TiCr2 [Fd-3m], +1% uniaxial strain along [111]
functional: DFT-LDA
lowest optical phonon at the zone centre (negative if imaginary): 235.5 cm⁻¹

Ba4Zr3PbO12 [Im-3m], -0.8% uniaxial strain along [111]
functional: r²SCAN+rVV10
calculated band gap: 2.95 eV

trigonal TiSeTe [P-3m1], in the unit cell of HfSeTe
functional: HSE06+D3(BJ)
remark: doubtful
density of states within about 0.2 eV of the Fermi level: 0.274 states/eV per atom

hexagonal HfAu5 [P-62m]
functional: DFT (PBEsol)
phonon-limited resistivity at 300 K: 19.6 μΩ cm